DFT results

Mg-La-Ir compound Mg4LaIr2 (#136), (100) surface, t_film = 4.2 Å; HSE06; density of states within about 0.2 eV of the Fermi level: 0.384 states/eV per atom
Tl2PdHgCl6 (C2/m), In substituting for Tl, 1 in 6; r2SCAN; substitution energy: 0.5 eV
(100) ordered CdS0.4Te0.6 surface (#44), t_film = 4.4 Å; HISS; electron affinity: 3.2 eV
Nb6Mn3O11 (niobium manganese oxide) (#164), neutral Mn vacancy (6-fold site), supercell size: 40 atoms; r2SCAN (remark: not the ground state); net spin moment of the cell: 23 μB; largest spin moment on one atom: 4.344 μB
Li2MgBr4 (lithium magnesium bromide) (#65), I atom occupying a Br lattice site (5-fold site), doped with 12.5% iodine; HSE06; lattice constant a: 8.048 Å; lattice constant b: 11.06 Å; lattice constant c: 3.915 Å; mean distance from the doped site to its 5 nearest neighbours: 2.883 Å; change in volume per atom: 4.349 %
Ca3MgB16 (calcium magnesium boride) (#6); PBEsol; volume: 9 Å³/atom
VMoSe2Te2 (#6), freestanding sheet, 3-layer-thick film; rVV10 (remark: doubtful); work function: 5.5 eV
TiS (P63/mmc), Sb substituting for Ti, 1 in 18; rMS-RPBEl; density of states within about 0.4 eV of the Fermi level: 0.604 states/eV per atom
K2TlBr3 (potassium thallium bromide) (#71), (001) surface, t_film = 13.9 Å; HSE12; computed band gap: 4.6 eV
SrZnSb2 (strontium zinc antimonide) (#139), (100) surface, t_film = 4.4 Å; HISS; computed band gap: 1.0 eV
(11-20) K6O2Se surface (#162), t_film = 6.9 Å; HSE06; ionization energy: 2.7 eV
D022 NbAl3 (I4/mmm), Pb substituting for Nb, 1 in 9; PET-OMat-S (machine-learned potential); substitution energy: 4.4 eV
Li2VF6 (lithium vanadium fluoride) (#136), Pb atom occupying a Li lattice site, substituted fraction x = 1/8; PBEsol; substitution energy: 2.8 eV
PrCu2Si2 (praseodymium copper silicide) (#139), (100) surface, t_film = 4.0 Å; rVV10+U; computed band gap: 0.0 eV; vs experimental value: bulk PrCu2Si2 (I4/mmm): band gap = 0 eV (a metal, no gap)
Fe-Co-Pd compound Fe2CoPd3 (#123), (110) surface, t_film = 7.5 Å; HSE06; computed band gap: 0.0 eV
Pt3AuZn4 (P4/mmm); HISS; density of states within about 0.2 eV of the Fermi level: 0.188 states/eV per atom